Calculated properties

rev-vdW-DF2 gives H₂O on Ru/Si-terminated RuSi(110) (CsCl type) with 13.4 O/nm² precoverage (0.97 nm² surface supercell) (remark: the surface itself rearranges; the layer has a lower arrangement that the search missed; may include a further rebuilding of the surface) a nearest-neighbour O_ads–Si_surf distance of 1.89 Å and an O–H bond length in the adsorbate of 0.98 Å.